Simulation summary

At the r2SCAN level, AlAs (F-43m) (in tension along [221], other stresses relaxed) (remark: this method missed its lab check) shows a theoretical tensile strength, taken at the first true-stress peak of 15.2 GPa and an ideal strength to Young's modulus ratio of 0.118.